We ran r²SCAN on a neutral Co vacancy in W2CoPt in I4/mmm (36-atom cell, from the pure elements) and found that its E_form is 2.27 eV.
We ran r2SCAN+D3(BJ) on a neutral Te vacancy (next to 6 Sb) in AgSbTe2 in P-3m1 (36-atom cell, from the pure elements) (remark: doubtful: the cells may differ in a second way, such as a distortion that only some of them made, so their differences needn't come from the stated change) and found that its E_form is -0.60 eV.
When monoclinic MnFe₃Ni₄ in P2/m is calculated with PBEsol, the unit-cell parameter a is 4.314 angstrom, the length of lattice vector b is 2.463 angstrom and the c lattice constant is 8.199 angstrom.
When trigonal SrRuAlO₆(112̄0) in P312 (10.0 Å thick film) is calculated with r²SCAN (remark: doubtful), the E_vac − E_VBM is 6.25 eV.
When the point defect Cs_Ba (next to 8 Ba, 4 Ca and 2 Sr) in tetragonal Ba₂SrCa in P4mm (substitution level 1/16) is calculated with MACE-MPA-0 (machine-learned potential) (remark: doubtful: it relaxed to a cell whose proportions differ from the given one's by over 8%), the substitution energy is 0.67 eV.
When tetragonal Y₃PdCu₂(110) in P4/mmm (4.9 Å thick film) is calculated with r2SCAN+rVV10, the electron work function is 3.14 eV.
When rhombohedral Mg₄RhPd₂Au in R3̄m is calculated with r²SCAN, the DOS within ~0.2 eV of E_F is 0.396 states/eV per atom.
When a neutral Na vacancy (site 1 of 4) in Na4CoO4 in P-1 (36-atom cell, from the pure elements) is calculated with r2SCAN+rVV10 (remark: not the ground state; doubtful: it includes the strain energy of another functional's geometry), the E_form is 3.54 eV.